Computed values

According to PBEsol on HSE06 geometries, the Mg–Mg complex (Mg_{Ga}–Mg_{Ga}) in wurtzite GaN [P63mc] (charge -1, spin 1/2, about Cs symmetry, nucleus: Ga with 4 N at 1.92 to 1.97 Å, 4.53 Å from the atom with the most spin, mean of 2 alike) has a nuclear quadrupole coupling constant (NQCC) of gallium-69 of -8.73 MHz and a spin-up minus spin-down electron count in the atom's Voronoi cell of 0.001 electrons.

According to hybrid DFT (HSE06), a Rh-on-Ga substitution in beta-Ga2O3 [C2/m] (charge +2, spin 1, on the Ga site with 6 O at a mean 2.00 Å, about Cs symmetry, nucleus: Ga with 4 O at 1.81 to 1.91 Å, 3.41 Å from the atom with the most spin, mean of 2 alike) has a nuclear quadrupole coupling constant (NQCC) of gallium-69 of 28.4 MHz, a η_EFG of 0.10, a spin-up minus spin-down electron count in the atom's Voronoi cell of -0.001 electrons, a PAW-sphere s spin population of the atom of -0.002 electrons, a p-orbital spin population in the atom's PAW sphere of -0.002 electrons and a Nd↑ − Nd↓ in the atom's PAW sphere of 0.003 electrons.